crystal; space group; theory; result
PdCaSb; F-43m; r2SCAN; formation energy -0.90 eV/atom
B-type CoSi2/Si (doping 3 × 10²⁰ cm⁻³); -; our DFT code (PBE); "W_sep 2.79 J/m²; Fermi-level penetration into the slab's own bands 0.00 eV; log₁₀(p-type contact resistivity ρ_c) -8.98 Ω cm²"
TaMo (B2) (Mo richness: 0.95); -; VASP (PBEsol); "averaged surface energy 3.05 J/m²; share of {100} facets 13.2 %; dominant facet fraction 64.4 %; work function spread 309 meV"
strained Pt/Ru(0001) (−2%) at T = 150 °C; -; VASP (RPBE); "E_exch with layer 2 (minimum) 0.44 eV; M–CO stretching frequency of atop CO 504 cm⁻¹; ν(C–O) of atop CO 2082 cm⁻¹; T_des 297 K; θ_CO 0.20 ML"